Crystal; Symmetry; Theory; Result
Y5Lu11O24; No. 5; r2SCAN; "single-crystal elastic constant C44 81.5 GPa; single-crystal elastic constant C55 60.5 GPa; single-crystal elastic constant C66 79.8 GPa; single-crystal elastic constant C15 -0.2 GPa; single-crystal elastic constant C25 0.0 GPa; single-crystal elastic constant C35 0.0 GPa"
Ta3Fe8Al; P3m1; r2SCAN; "worst-axis resistivity scaling figure of merit ρ0 × λ 24.6 ×10⁻¹⁶ Ω m²; current spin polarization -11 %"